When the (121) surface of LaCu2Ga5 (Immm) is calculated with r2SCAN, the workfunction is 4.1 eV. When a (0001)-oriented Cl2 Sc2 Si1 surface (R-3m) is calculated with r2SCAN+D4, the workfunction is 4.5 eV. When the (041) surface of Ca2Zn2Si3 (Cmcm) is calculated with r2SCAN, the workfunction is 3.1 eV. When a (310)-oriented intermetallic Mn3Pt7 surface (C2/m) is calculated with r2SCAN, the workfunction is 4.8 eV. We ran r2SCAN on a (310)-oriented intermetallic Co7Al3 surface (C2/m) and found that its workfunction is 4.7 eV. We ran r2SCAN on the (100) surface of ReNi (P4/mmm) and found that its workfunction is 4.8 eV. When the (11-22) surface of MoP (molybdenum phosphide) (P-6m2) is calculated with r2SCAN, the workfunction is 4.5 eV. When the (010) surface of barium aluminum silicide (Ba2Al3Si) (Pmm2) is calculated with r2SCAN, the workfunction is 2.4 eV. We ran r2SCAN on a (111)-oriented intermetallic AgAuZn2 surface (Fm-3m) and found that its workfunction is 4.2 eV. We ran r2SCAN on the (10-10) surface of Ta3AlC2 (P63/mmc) and found that its workfunction is 3.9 eV. When a (105)-oriented intermetallic Ti4MoRe5 surface (P4/mmm) is calculated with r2SCAN, the workfunction is 4.7 eV. When a (110)-oriented intermetallic Hf2TcAl surface (Fm-3m) is calculated with r2SCAN, the workfunction is 4.4 eV.